First-principles data

Q: What does ωB97M-V/SMD//B3LYP-D4 give for the second transition state in the aqueous cleavage of the Sn-N bond of SnF3-NHSn(OH)3 (a cluster model of the oxidised surface of a nitride of Sn) by HF2⁻ (3 further explicit waters, etchant at 1 mol/L, a path on which the metal first binds the new group; at this point: Sn-F forms, Sn-O breaks and H transfer)?
A: The Sn-N Wiberg bond order (bond to the leaving group) is 0.53, the intrinsic atomic orbital charge on the central Sn is 2.06 e, the intrinsic atomic orbital charge on the leaving N is -0.93 e and the Sn-F Wiberg bond order (forming bond) is 0.17.